First-principles data

When Fe_i in monoclinic hafnium dioxide (global-minimum configuration found for each charge state) is calculated with HSE06 (remark: not checked against measurements), the (+2/+3) CTL above the VBM is 1.80 eV, the dε(+3/+2)/dP, referenced to the VBM is -4 meV/GPa and the linear pressure coefficient of E_CBM − ε(+3/+2) is 5 meV/GPa.